With HISS, we obtain for CdZn4S4Se [No. 119] a calculated minimum direct band gap of 3.150 eV.
Calculations on the (0 1 0) surface of CdSiN2 [No. 33] (film thickness 16.7 Å) with LDA yield a calculated minimum direct band gap of 1.817 eV.
With HSE12, we obtain for the (11-20) surface of Cs2AgAuTe2 [No. 187] (film thickness 4.7 Å) a calculated minimum direct band gap of 2.790 eV.
With HSE03, we obtain for the (110) surface of InGaSb2 [I-42d] (8.9 Å film) a calculated minimum direct band gap of 1.303 eV. As measured, bulk Ga0.5In0.5Sb (alloy, F-43m) has a band gap of 0.34 eV.